DFT results

Crystal, Space group, System, Functional, Remark, Formation energy with the Fermi level at midgap [eV], Equilibrium charge state for a mid-gap Fermi level [e]
rhombohedral GaInO4Zn, R3m, "substitutional B on the Zn site, with the pure elements as reservoirs", rev-vdW-DF2 with HSE06 band edges, not checked against measurements, -2.13, 1